First-principles data

1. intermetallic Sc2Pt2Ga, (100) film, about 8 Å thick (on the ordered crystal's own axes), with Al for the outermost Ga: r2SCAN DOS near E_F (about ±0.2 eV) 0.677 states/eV per atom
2. intermetallic Fe4Co3Pd(110) slab (space group I41/amd), 6.1 Å film: r2SCAN DOS near E_F (about ±0.2 eV) 0.561 states/eV per atom, spin polarisation of the electronic states near the Fermi level -54.43 %, largest local spin magnetic moment μ_spin 3.261 Bohr magnetons
3. intermetallic ZrTiAg(001) slab (space group P4/nmm), 9.3 Å film: TM DOS near E_F (about ±0.2 eV) 1.229 states/eV per atom
4. intermetallic FePt5 (space group P4/mmm): HSE06 DOS near E_F (about ±0.2 eV) 0.567 states/eV per atom, spin polarisation of the electronic states near the Fermi level -41.99 %, largest local spin magnetic moment μ_spin 3.542 Bohr magnetons
5. GaTi4GeN2(11-20) slab (space group P-6m2), 6.0 Å film: HSE06 DOS near E_F (about ±0.2 eV) 0.360 states/eV per atom
6. scandium silver germanide (ScAgGe) (space group P-6m2): r2SCAN DOS near E_F (about ±0.2 eV) 0.245 states/eV per atom
7. intermetallic V3Mo2Rh(110) slab (space group P4/mmm), 6.4 Å film: SG4 DOS near E_F (about ±0.2 eV) 1.153 states/eV per atom
8. intermetallic CaLa2Ir, (11-20) film, about 8 Å thick (on the ordered crystal's own axes): HSE06 DOS near E_F (about ±0.2 eV) 0.850 states/eV per atom
9. Mg3Y2Co2 (space group Cmmm), (100) surface, 5.6 Å film: PBEsol DOS near E_F (about ±0.2 eV) 1.013 states/eV per atom
10. strontium palladium silicide (SrPdSi) (space group P213), (001)-oriented surface, 6.5 Å film: SCAN+rVV10 DOS near E_F (about ±0.2 eV) 0.468 states/eV per atom
11. MoRuAl4 (space group Cmmm), (100) surface, 6.8 Å film: vdW-DF-C09 DOS near E_F (about ±0.2 eV) 0.780 states/eV per atom
12. UFeSi (space group Pnma), (010) surface, 3.8 Å film: LDA DOS near E_F (about ±0.2 eV) 1.472 states/eV per atom
13. magnesium gold antimonide (MgAuSb) (space group F-43m), (110)-oriented surface, 11.4 Å film: PBEsol DOS near E_F (about ±0.2 eV) 0.232 states/eV per atom
14. intermetallic Mg4Ag5Bi(110) slab (space group P4/mmm), 7.1 Å film: HLE17 DOS near E_F (about ±0.2 eV) 0.342 states/eV per atom
15. NbW2Ge2Si4 (space group I4mm): HISS DOS near E_F (about ±0.2 eV) 0.167 states/eV per atom
16. intermetallic MnFe4Ni5(101) slab (space group P4/m), 8.9 Å film: HSE06 DOS near E_F (about ±0.2 eV) 0.228 states/eV per atom, spin polarisation of the electronic states near the Fermi level -3.75 %, largest local spin magnetic moment μ_spin 4.010 Bohr magnetons